Compound & Space group & System & Functional & Result \\
\hline
DyMgIn & P6̄2m & - & hybrid DFT (HSE06) & 300 K intrinsic carrier concentration 3.4e+20 cm^-3; 600 K intrinsic carrier concentration 3.6e+20 cm^-3; 900 K intrinsic carrier concentration 4.2e+20 cm^-3 \\
InMoO₄F & C2/m & - & DFT (r2SCAN) & ω_max 1008 cm^-1; maximum ωLO(Γ) 1008 cm^-1 \\
Ir₂ZnAl & P4/mmm & - & PBEsol + SOC & electron-phonon interaction constant λel-ph 0.15; relative contribution of the three lowest phonon branches to λ 49 %; SC transition temperature (Tc) 0.00 K; anisotropic Tc 0.00 K; renormalized Sommerfeld coefficient γ0(1 + λep) 2.9 mJ/(K² mol of formula units); spin-summed density of states at the Fermi energy 0.26 per eV per atom \\
NbSb3O8 & Pc & at 600 K & DFT (r2SCAN) & phonon thermal conductivity along the a axis 1.5 W/m·K; lattice thermal conductivity along [010] 2.1 W/m·K; lattice part of the thermal conductivity along c 1.8 W/m·K \\